| Formula | Symmetry | System | Method | Remark | Work function [eV] |
|---|---|---|---|---|---|
| Hf2Pd3Ag | No. 99 | (110) face, film thickness 7.3 Å | HSE06 | - | 4.13 |
| Fe3Sn | No. 194 | (10-10) face, film thickness 4.6 Å | r2SCAN | - | 4.55 |
| BaMo3Te3 | No. 176 | (0001) face, film thickness 9.1 Å | r2SCAN | - | 3.33 |
| TiSi2-type titanium digermanide | - | (110) face, film thickness 6.5 Å | HSE12 | - | 4.66 |
| MgScHfFe | No. 99 | (110) face, film thickness 8.6 Å | WC | - | 3.24 |
| Ir2Ni | - | (001) film, about 12 Å thick ({110} on the underlying cubic axes), with Pd for the outermost Ir | r2SCAN | - | 4.13 |
| MgZrSb | No. 139 | (001) face, film thickness 22.1 Å | r2SCAN+SOC | - | 3.49 |
| ordered InP0.5As0.5 | No. 123 | (110) face, film thickness 13.9 Å | r2SCAN | - | 4.74 |
| Cu5Zn6 | Immm | (010) surface, 9.4 Å film | HSE12s | - | 4.14 |
| Sc2Se | No. 62 | (100) face, film thickness 10.8 Å | HSE06 | - | 3.48 |
| Ni6Ge2Si | No. 189 | (10-10) face, film thickness 5.6 Å | HSE12s | - | 4.75 |
| WAl | No. 129 | (100) face, film thickness 13.0 Å | r2SCAN | - | 4.20 |
| MgHfNi2Bi2 | No. 122 | (110) face, film thickness 8.7 Å | PBEsol | - | 4.00 |
| Mn3Sn | - | (10-10)-cut slab, thickness ≈ 9 Å, Pb substituted for the outermost Sn | HSEsol | doubtful: the result may owe much to the strain of another method's geometry | 4.38 |
| La2Ni3Si2 | No. 12 | (001) face, film thickness 11.9 Å | HSE06 | - | 3.61 |
| copper(II) orthovanadate | - | (001)-cut slab, approximately 12 Å thick | PBEsol | - | 6.52 |
| Ca2AlF8 | No. 12 | (100) face, film thickness 13.1 Å | HISS | - | 9.36 |
| Nb2WCN2 | P-6m2 | (11-20) surface, 8.8 Å film | v2-sregTM | - | 4.34 |
| MgAg3In3 | - | (0001)-cut slab, thickness ≈ 11 Å, indices referred to the ordered cell, Tl substituted for the outermost In | r2SCAN | doubtful | 3.88 |
| ordered SnTe0.25S1.75 | - | neutral S vacancy defect (Vac_S) (site 3 of 3) in a sheet, 36-atom supercell | r2SCAN+D3(BJ) | doubtful | 5.03 |
| BaSrRhGe | No. 160 | (11-20) face, film thickness 8.6 Å | HSE06 | - | 2.70 |
| WRh3 | No. 139 | (100) face, film thickness 3.8 Å | PBEsol | - | 4.92 |
| MgPt2Zn2Ga2 | No. 166 | (11-20) face, film thickness 10.8 Å | BEEF-vdW | - | 4.68 |
| Fe4Rh5Zn | P4/mmm | (110) surface, 8.4 Å film | PBEsol | - | 4.93 |
| Ca2Sc2Sb2P | No. 139 | (100) face, film thickness 12.1 Å | PBEsol | - | 3.38 |
| TaW3 | - | (010)-cut slab, t_film ≈ 9 Å, surface ∥ parent {110}_cubic | HSE06 | - | 4.79 |
| VMo | - | (001)-cut slab, t_film ≈ 12 Å, surface ∥ parent {100}_cubic | r2SCAN | - | 3.99 |
| CaLa5Au6 | No. 71 | (001) face, film thickness 15.7 Å | MS1 | - | 2.66 |
| La3InSn3 | No. 12 | (001) face, film thickness 14.7 Å | r2SCAN+D3(BJ) | - | 2.97 |
| ScHfZn2 | No. 123 | (110) face, film thickness 6.9 Å | HSE06 | - | 4.04 |
| Ta2Al3 | - | (100)-cut slab, thickness ≈ 9 Å, Cu substituted for the outermost Al | r2SCAN | - | 4.11 |
| WIr2Ga | - | (110) film, about 10 Å thick, with Sn for the outermost Ga | PBEsol | - | 4.52 |